Crystal, System, Method, Remark, Thermochemical threshold energy at 0 K [eV]
the gas-phase dissociative ionization e⁻ + AlMe2(SH) → AlMe(SH)⁺ + CH3 + 2 e⁻, -, CCSD(T)//ωB97X-D3(BJ), not checked against measurements, 10.22
reaction OsF4(g) + e⁻ → OsF3⁻(g) + F(g), -, PBE0-D3(BJ)//ωB97X-D3(BJ), not checked against measurements; a ground state's spin is unsure, 1.78
electron-attachment-induced SiH3 loss from gas-phase In(SiH3)2 giving In(SiH3)⁻, -, r2SCAN-D4//ωB97X-D3(BJ), not checked against measurements, 0.41
reaction TiOBr2(g) + e⁻ → TiBr2⁺(g) + O(g) + 2e⁻, -, CCSD(T)//ωB97X-D3(BJ), not checked against measurements; some of this molecule's thresholds have a large triples correction, 14.82
Sb(NH2)⁺ + NH2⁻ channel in the electron-impact ion-pair dissociation of gas-phase Sb(NH2)2, -, CCSD(T)//ωB97X-D3(BJ), not checked against measurements, 9.18
the gas-phase dissociative ionization e⁻ + IrCp(cod) → IrCp⁺ + cod + 2 e⁻, "cod: 1,5-cyclooctadiene", r2SCAN-D4//ωB97X-D3(BJ), not checked against measurements, 11.87
the gas-phase dissociative ionization e⁻ + TiMeCl3 → TiMeCl2 + Cl⁺ + 2 e⁻, -, r2SCAN-D4//ωB97X-D3(BJ), not checked against measurements, 17.51
gas-phase dissociative electron attachment e⁻ + SnMe(OMe) → SnMe⁻ + OCH3, -, CCSD(T)//ωB97X-D3(BJ), not checked against measurements, 2.53
reaction CH3I(g) + e⁻ → CH3⁻(g) + I(g), -, r2SCAN-D4//ωB97X-D3(BJ), not checked against measurements, 2.35
the gas-phase dissociative ionization e⁻ + B(OMe)3 → B(OMe)2 + OCH3⁺ (rearranged) + 2 e⁻, -, PBE0-D3(BJ)//ωB97X-D3(BJ), not checked against measurements, 12.85
NCO⁻ formation from gaseous HNCO by electron-induced ion-pair dissociation with loss of H⁺, parent molecule: isocyanic acid, ωB97M-V//ωB97X-D3(BJ), not checked against measurements, 14.67
reaction Fe(OH)(g) + e⁻ → Fe⁺(g) + OH⁻(g) + e⁻, -, ωB97M-V//ωB97X-D3(BJ), not checked against measurements; a ground state's spin is unsure, 9.59
gas-phase reaction e + FeOBr → FeBr + O⁺ + 2e, -, r2SCAN-D4//ωB97X-D3(BJ), not checked against measurements; a ground state's spin is unsure, 18.80
gas-phase ion-pair formation e⁻ + InMe2(OCH2CF3) → InMe(OCH2CF3)⁺ + CH3⁻ + e⁻, -, ωB97M-V//ωB97X-D3(BJ), not checked against measurements, 9.23
reaction WClBr2(g) + e⁻ → WBr2⁻(g) + Cl(g), -, r2SCAN-D4//ωB97X-D3(BJ), not checked against measurements; a ground state's spin is unsure, 2.50
gas-phase dissociative electron attachment e⁻ + BMe2(CH2tBu) → BMe2⁻ + CH2tBu, -, PBE0-D3(BJ)//ωB97X-D3(BJ), not checked against measurements, 4.20
dipolar dissociation (DD) channel e⁻ + FeBr(CO)2 → Br⁻ + [Fe(CO)2]⁺ + e⁻ (gas phase), -, B2GP-PLYP-D3(BJ)//ωB97X-D3(BJ), not checked against measurements; a ground state's spin is unsure; spin-contaminated, 6.55
the gas-phase ion-pair formation e⁻ + SeBr → Se⁺ + Br⁻ + e⁻, -, CCSD(T)//ωB97X-D3(BJ), not checked against measurements, 8.54
the gas-phase dissociative electron attachment e⁻ + Cu(CO) → Cu⁻ + CO, -, r2SCAN-D4//ωB97X-D3(BJ), not checked against measurements, -0.30
dipolar dissociation (DD) channel e⁻ + CHClBr2 → H⁻ + [CClBr2]⁺ + e⁻ (gas phase), -, ωB97M-V//ωB97X-D3(BJ), not checked against measurements, 11.05
gas-phase dissociative electron attachment e⁻ + SiEt(NMe2)3 → Si(NMe2)3⁻ + C2H5, -, B2GP-PLYP-D3(BJ)//ωB97X-D3(BJ), not checked against measurements, 2.74
dipolar dissociation (DD) channel e⁻ + MoFCl4 → Cl⁻ + [MoFCl3]⁺ + e⁻ (gas phase), -, r2SCAN-D4//ωB97X-D3(BJ), not checked against measurements, 7.54
the gas-phase dissociative electron attachment e⁻ + AsHBr → AsH + Br⁻, -, r2SCAN-D4//ωB97X-D3(BJ), not checked against measurements, -0.61
the gas-phase ion-pair formation e⁻ + TaOCl2 → TaOCl⁺ + Cl⁻ + e⁻, -, CCSD(T)//ωB97X-D3(BJ), not checked against measurements, 9.61
the gas-phase dissociative ionization e⁻ + LaHCl2 → LaHCl⁺ + Cl + 2 e⁻, -, r2SCAN-D4//ωB97X-D3(BJ), not checked against measurements, 11.10
SH⁻ formation from V(SH)3 by gas-phase DEA with loss of neutral V(SH)2, -, PBE0-D3(BJ)//ωB97X-D3(BJ), not checked against measurements, 0.71
gas-phase dissociative electron attachment e⁻ + PGMEA → CH3OCH2CH(O)CH3 + CH3CO⁻, parent molecule: 1-methoxy-2-propyl acetate, B2GP-PLYP-D3(BJ)//ωB97X-D3(BJ), not checked against measurements, 3.93
ion-pair production in the gas phase (e + Rh(CO)(NH3) → CO⁺ + Rh(NH3)⁻ + e), -, PBE0-D3(BJ)//ωB97X-D3(BJ), not checked against measurements, 16.43
reaction MoF3Cl3(g) + e⁻ → MoF3Cl2(g) + Cl⁻(g), -, CCSD(T)//ωB97X-D3(BJ), not checked against measurements; some of this molecule's thresholds have a large triples correction, -1.92
gas-phase dissociative ionization e⁻ + CF3CH=CHF → CF3CHCF⁺ (rearranged) + H + 2 e⁻, "parent molecule: (E)-1,3,3,3-tetrafluoropropene", r2SCAN-D4//ωB97X-D3(BJ), -, 11.48
the gas-phase ion-pair formation e⁻ + Cr(PF3) → Cr⁺ + PF3⁻ + e⁻, -, ωB97M-V//ωB97X-D3(BJ), not checked against measurements, 7.11
reaction HfFCl3(g) + e⁻ → HfFCl2(g) + Cl⁻(g), -, r2SCAN-D4//ωB97X-D3(BJ), not checked against measurements, 1.69